Simulation summary

decomposition of adsorbed Ir(CH2CCH2)(CO)3 to adsorbed Ir(CO)3 and adsorbed CH2CCH2 on the Ir(211) surface by rev-vdW-DF2 -> iridium-carbon distance in the activated complex (bond being broken) 2.72 Å, rigid-slab imaginary frequency at the first-order saddle point, given as a positive number 181 cm⁻¹, net Bader charge of the adsorbate at the transition state -0.39 e, ZPE correction to the forward barrier -0.03 eV